monoclinic BiRh2PS2 (P21) | PBE0 (remark: doubtful: it includes the strain energy of another functional's geometry) | mixing enthalpy with respect to P213 RhBiS and P213 RhPS 113.8 meV per atom